When a neutral Cl interstitial (Cl_i) in BiMnCsCl6 in P312, No. 149 (27 atoms per supercell, pure elements as reference) is calculated with rSCAN (remark: doubtful: it includes the strain energy of another functional's geometry), the formation energy is -0.01 eV.

We ran r²SCAN on KFrCl2 in R-3m, No. 166 and found that its electron effective mass is 0.41 electron masses.

When substitutional N on the C site (N_C) in Ge2Si5C in Amm2, No. 38 (1 out of 4) is calculated with PBEsol, the density of states within about 0.4 eV of the Fermi level is 0.183 states/eV per atom.

When an AlWO4(100) slab in Cmmm, No. 65 (12.7-Å-thick slab) is calculated with r²SCAN, the surface energy is 2.25 J/m².

When the (100) surface of Ca2Ni2Zn in Immm (4.1 Å film) is calculated with r²SCAN, the work function is 3.15 eV.

We ran MACE-MPA-0 (machine-learned potential) on Al3MnY3Ge2 in P-62m, No. 189 and found that its bulk modulus is 73 GPa.

When a CuMgNaF6(11-20) slab in P312, No. 149 (10.3-Å-thick slab) is calculated with HISS (remark: doubtful: the run may have ended in a false, metastable or unconverged electronic or spin state), the calculated band gap is 3.61 eV.

When the (100) surface of HgZn4Te5 in Imm2 (8.7 Å film) is calculated with r²SCAN, the ionization energy is 5.40 eV.

When a neutral Fe vacancy defect (v_Fe) (next to 4 Al and 4 Fe) in AlFe2Mn in F-43m, No. 216 (32-atom supercell) is calculated with PBEsol (remark: doubtful), the density of states within about 0.4 eV of the Fermi level is 0.893 states/eV per atom, the spin polarisation near the Fermi level is 9.63 %, the net spin moment of the cell is 13.89 μB and the largest spin moment on one atom is 2.289 μB.

When a (001) film of Ni5SnAs2 (about 11 Å thick (on the ordered crystal's own axes)) is calculated with r²SCAN, the work function is 5.04 eV.

When a Cr3V3Ge2(10-10) slab in R32, No. 155 (3.8-Å-thick slab) is calculated with HSEsol, the density of states within about 0.2 eV of the Fermi level is 0.534 states/eV per atom.

When the (0001) surface of Pd2Sn4Sb in R-3m (9.5 Å film) is calculated with OFR2, the density of states within about 0.2 eV of the Fermi level is 0.488 states/eV per atom.

When the (010) surface of CaCuBi in Pnma (9.2 Å film) is calculated with HSE06, the ionization energy is 3.53 eV.

We ran HSE06 on an Al12Ru(001) slab in Im-3, No. 204 (7.5-Å-thick slab) and found that its work function is 3.91 eV.

When Zn5S2SeTe2 in I-4m2, No. 119 is calculated with Stillinger-Weber (force field), the lowest optical phonon at the zone centre (negative if imaginary) is 59.05 cm⁻¹.

We ran PBEsol on substitutional As on the Ge site (As_Ge) (4-fold site) in Zn4CuCa2Ge3 in C222, No. 21 (1 out of 9) and found that its lattice constant a is 5.790 Å, its lattice constant b is 5.754 Å, its lattice constant c is 10.75 Å, its mean distance from the doped site to its 4 nearest neighbours is 2.503 Å and its change in volume per atom is 0.342 %.

When substitutional Bi on the Ag site (Bi_Ag) in alpha-silver gallium oxide (1 out of 13) is calculated with HSE06, the lattice constant a is 3.000 Å, the lattice constant c is 18.76 Å, the mean distance from the doped site to its 2 nearest neighbours is 2.271 Å and the change in volume per atom is 1.235 %.

When the (010) surface of Ca3Pd2Sn3 in C2/m (6.9 Å film) is calculated with BEEF-vdW, the calculated band gap is 0.00 eV.

We ran LAK on a stannic oxide(001) slab in Fd-3m, No. 227 (6.7-Å-thick slab) (remark: doubtful: it includes the strain energy of another functional's geometry) and found that its surface energy is 1.08 J/m².

When MoYN3 in P21/m, No. 11 is calculated with HISS, the calculated smallest direct gap is 2.858 eV.

When TaHf in Pm-3m, No. 221 is calculated with r²SCAN, the volume is 19.8 Å³ per atom.

When a HgPb2S3(001) slab in C2/m, No. 12 (12.0-Å-thick slab) is calculated with PBEsol, the ionization energy is 4.48 eV.

Experiment gives Ga2Se3 (Cc) a band gap of 1.98 eV (β, 300 K, electrical). When beta-digallium triselenide in Cc, No. 9 is calculated with CAM-B3LYP, the calculated widest gap near the Fermi level is 4.637 eV and the calculated gap between filled and empty levels is 4.637 eV.

We ran r²SCAN on the (11-20) surface of GaAl3As2Sb2 in P3m1 (8.3 Å film) and found that its electron affinity is 3.72 eV.